DFT results

1. Si dangling bond (backed by three N) with the Si replaced by Sb, near the interface of Si3N4 on the polar faces of Al0.25Ga0.75N, 5.1 Å deep in a-Si3N4 on N-face Al0.25Ga0.75N (000-1), interface 2: DFT-HSE06 (remark: one site in one model) integrated spin density in charge state -2 0.00 μ_B, nearest-neighbor distance of the Sb atom, to N, charge state -2 2.104 Å, IAO partial charge on Sb (charge state -2) 0.61 e
2. monoclinic ZrO2 [P21/c], Ru on Zr's site, charge +2, spin 1, about C1 symmetry, nucleus: Ru with 7 O at 1.84 to 2.15 Å, part of the defect and with the most spin: DFT-HSE06 (remark: transition-metal guests' couplings missed their lab check; the ground state is unsure; the orbital term is left out, and may be large) isotropic HFCC of ¹⁰¹Ru 64.6 MHz, ¹⁰¹Ru uniaxial hyperfine parameter (A∥ − A_iso)/2 -8.90 MHz
3. the reaction Al(CH3)2Cl* → Al(CH3)Cl* + CH3* on Al-terminated RuAl(100) precovered with 2.5 (EtCp) per nm², 1.61 nm² cell: harmonic transition-state theory on rev-vdW-DF2 (remark: this method missed its lab check on clean surfaces' barriers; the barrier may be too high, as the path starts above the reactants' lowest state; the saddle has no imaginary mode on a rigid slab; the layer rearranges into a higher form than its reference, and a lower one may exist; the search may have missed a lower arrangement of the layer; may be too fast, as any rise to the separated fragments isn't counted) log₁₀ of the forward rate constant k_f (s⁻¹) at 200 °C 3.5, log₁₀ of the forward rate constant k_f (s⁻¹) at 300 °C 5.1, log₁₀ of the forward rate constant k_f (s⁻¹) at 400 °C 6.2, log10 of the reactive sticking probability at 300 °C, assuming no blocking by the layer -8.0
4. OSiMe3- and OH-terminated amorphous SiO2 (2.1 and 2.1 per nm², respectively), surface C atom (bonded to 3 H, and to B of the adsorbate; 0.3 Å below the adsorbate-free surface's top heavy atom) beside reacted BCl3 (split into CH3BCl2 (with CH3 from the slab, with no bond to the surface) and Cl (on Si)), adsorption density 0.69 nm⁻²: PBEsol ΔSCF on r2SCAN+rVV10 geometries (remark: its lab check passed, but had no case like this; one small patch, and a learned potential made the glass; the surface is metastable, as it has a lower form; other products may be lower) C 1s BE (vs. E_vac of the adsorbate-free surface, one-point calibration to experiment) 289.35 eV
5. hydrolytic cleavage of the silicon–nitrogen bond of the SiCN model compound Si(OH)3-N(CH3)SiH3 by H2O in an aqueous medium, neat H₂O, 3 added explicit H₂O, associative route other than the lowest-lying one located: r2SCAN-D4/SMD//B3LYP-D4 (remark: this method missed its lab check; ωB97M-V's Si-N barriers are far below those from measured etch rates) Δ‡G at 25 °C (greatest increase from the reactants or any preceding local minimum) 70.0 kJ/mol
6. subsurface C_i below TiN(100), 1.4 × 10¹⁴ C atoms/cm², most stable position down to a depth of 2.15 Å: RPBE on rescaled rev-vdW-DF2 geometries (remark: the same calculation in rev-vdW-DF2 missed its lab check on pure metals; a host atom moved far off its site; reference state: run without spin, though it may be magnetic) relative energy vs. surface C -0.88 eV
7. Y-doped polar orthorhombic Hf0.5Zr0.5O2 (Pca2₁) with Y on 12.5% of cation sites and charge-compensating vacancies on 3.12% of O sites, (001) thin film, in-plane biaxial strain 0%, one Hf14Zr14Y4O62 quasirandom supercell, homogeneous ferroelectric switching along the Pbcm path in which O²⁻ penetrates the cation planes: DFT-PBEsol (remark: not checked against measurements) barrier height for polarization switching 166.1 meV per formula unit, relative energy of the reversed state (initial state = 0, dopants not redistributed) 20.6 meV per formula unit, half the switched polarization along c 70.4 μC/cm2
8. (111)-oriented CaTiO3/CaZrO3 perovskite superlattice, 3 cation layers alternating with 1, no applied stress, P21/c space group: r2SCAN+rVV10 (remark: not checked against measurements) O-projected weight of the valence band edge 0.94, Ti-projected weight of the conduction band edge 0.88, O-projected weight of the conduction band edge 0.06, Zr-projected weight of the conduction band edge 0.05
9. m-HfO2, nearest-neighbor Sc_Hf–V_O pair, at the O site with 3 Hf neighbors (average distance 2.08 Å), spin moment 0 μB in the +1 charge state and 1 μB in the 0 charge state, with the 0 charge state in a metastable structure: DFT-HSE06 (remark: the host also self-traps holes; such barriers missed their lab check, and real ones can be far lower) classical hole-capture energy barrier from the crossing of the configuration-coordinate curves, initial charge 0 1.86 eV, Marcus barrier for valence-band hole capture by the 0 charge state 1.57 eV
10. indium substituting for aluminum near the interface of amorphous Al2O3 on amorphous In3GaZn2O8, interface 1, depth 2.3 Å into a-Al2O3, 4 oxygen neighbors: TASK (remark: one site in one model; shallow levels aren't counted) charge state stable throughout the band gap of amorphous In3GaZn2O8 0.00 e
11. MoO2(acac)2 adsorbed on Mo(321) precovered with 9.0 NH per nm², 1.67 nm² cell, acac: acetylacetonate: rev-vdW-DF2 (remark: the layer rearranges into a higher form than its reference, and a lower one may exist; the search may have missed a lower arrangement of the layer) minimum Mo(ads)-Mo(surf) bond distance 2.65 Å, minimum bond length from adsorbed-species carbon to surface molybdenum 2.40 Å, minimum bond length from adsorbed-species oxygen to surface molybdenum 2.02 Å, longest intra-adsorbate C-C bond length 1.52 Å, max. Mo-O bond length (adsorbate) 2.13 Å, max. C-O bond length (adsorbate) 1.41 Å
12. AlN, nearest-neighbor Y_Al–V_N pair, charge 0, spin 1/2, about Cs symmetry, nucleus: N with 4 Al at 1.87 to 1.90 Å, 3.68 Å from the atom with the most spin, mean of 2 alike: DD-PBE0 on HSE06 geometries (remark: the sign means little, as η is near 1) e²Qq/h (¹⁴N) -0.12 MHz